Computed values

* (211)-oriented AlMnTh surface (Imma, no. 74): DFT-r2SCAN E_surf 1.39 J m⁻²
* Au₂O₅Pt₂Zr (C2/m, no. 12): DFT-r2SCAN atomic volume 14.4 Å^3/atom